First-principles data

SiH₂F adsorbate on CoSi₂(111), Si-terminated by r²SCAN+rVV10//rev-vdW-DF2 (remark: the same calculation in rev-vdW-DF2 missed its lab check) → formation energy (against HF(g), SiH4(g) and H2(g)) -2.19 eV
CC(CF₃)O/Ir(211) adsorption system by optB88-vdW//rev-vdW-DF2 (remark: the same calculation in rev-vdW-DF2 missed its lab check) → formation energy (against CH4(g), H2O(g), HF(g) and H2(g)) 4.60 eV